Q: What does LDA give for Ca₂Pb₃Sn₂Sb [#115] (remark: doubtful: it includes the strain energy of another functional's geometry)?
A: The excess enthalpy over a mechanical mixture of P-4m2 Ca₂Pb₃Sn₃ and P-4m2 Ca₂Pb₃Sb₃ is 1.857 meV atom⁻¹.